First-principles data

| compound | symmetry | method | formation energy from the elements [eV per atom] |
|---|---|---|---|
| La6MnTe2 | P-62m | r2SCAN+rVV10 | -0.79 |